First-principles data

We ran r2SCAN+rVV10 on a surface Ti atom (bonded to H and 9 Ti, and to S of the adsorbate; 0.1 Å below the adsorbate-free surface's top heavy atom) beside reacted EtSH (split into C2H5S (on Ti) and H (on Ti)) on adsorbate-free Ti(0001) (surface coverage 0.84 nm⁻²) (remark: other products may be lower) and found that its d(Ti–H) is 1.93 angstrom, its min. Ti-Ti bond distance is 2.72 angstrom, its longest Ti–Ti bond length is 3.39 angstrom and its d(Ti–S_ads) is 2.37 angstrom.
When oxygen vacancy near the GeO₂/Ge(001) interface (layer: amorphous GeO₂, distance from interface 1: 0.4 Å, bonded atoms: 2 Ge) is calculated with HISS (remark: one site in one model; not converged with the cell's size; the same calculation in HSE06 missed its lab check), the effective correlation energy U_eff at charge state +1 is -0.13 eV.
When interstitial Li at the P core of the 90° Shockley partial in cubic InP (F4̄3m) (Burgers vector 1/6⟨112⟩, line along ⟨110⟩, glide plane (111), core structure: glide set, with the double-period reconstruction, one defect per 16.7 Å of line) is calculated with DFT (r2SCAN), the dNN(Li) at the dislocation core, q = +1 is 2.54 angstrom, the q_Löwdin(Li) at the dislocation core, defect charge q = +1 is 0.74 e, the separation between the most favourable binding site and the centre of the dislocation core in charge state +1 is 7.0 angstrom and the percentage excess in Voronoi volume, in the pristine core, at its preferred site in charge state +1 is 1.9 %.
We ran r2SCAN+rVV10//rev-vdW-DF2 on SiH₂I₂ adsorbed on Si-terminated NbSi₂(101̄2) precovered with 6.5 Br per nm² (surface cell area 1.53 nm²) (remark: the same calculation in rev-vdW-DF2 missed its lab check on clean surfaces; the surface itself rearranges; an adsorbate has partly split; an adsorbed state may be short-lived; it may split as it lands; it binds differently on the clean surface) and found that its adsorption energy penalty vs. the clean surface (positive = weaker binding) is 1.11 eV.
When the Si–Si complex (SiHf–SiHf) in baddeleyite-type HfO₂ (charge +1, C1 symmetry, local vibrational mode: the 2nd highest of 2, mainly a stretch of O-Si) is calculated with RPBE at r2SCAN's lattice (remark: its lab check passed, but had no case like this), the vibrational wavenumber in the harmonic approximation using a cell with 96 sites and a single k point is 849 cm⁻¹.
When wurtzite-phase AlN in which 25% of the cations are replaced by magnesium and 25% by hafnium, with the substituents filling neighboring basal cation layers one by one (Al₂₄Mg₁₂Hf₁₂N₄₈ periodic cell, no epitaxial constraint, relaxed lattice) is calculated with hybrid DFT (HSE06) (remark: the same calculation in r2SCAN+rVV10 missed its lab check), the ion-clamped dielectric constant perpendicular to c is 4.84 and the ion-clamped dielectric constant parallel to c is 4.90.
When a Zn atom (bonded to 4 O; to 5 O without the defect; 3.34 Å from the defect) at an O vacancy holding two H (charge 0; as two H on metals; the missing O was bonded to 3 Ga; nearest metals Ga at 2.1 Å, Ga at 2.3 Å, Ga at 2.9 Å, Zn at 3.0 Å and Ga at 3.2 Å) in amorphous multicomponent oxide with In, Ga and Zn cations in a mole ratio of 1:4:1 is calculated with HSE06 on r2SCAN geometries (remark: such values missed their lab check; a learned potential made the glass; includes a lasting rearrangement of the glass), the zinc-67 quadrupolar coupling C_Q is -18.5 MHz.
We ran r2SCAN+rVV10 on a single Sn adatom on Rh(110) (remark: this method missed its lab check on metal adatoms; the slab's magnetism may be an artefact) and found that its adatom binding energy relative to the free atom (negative = bound) is -5.559 eV.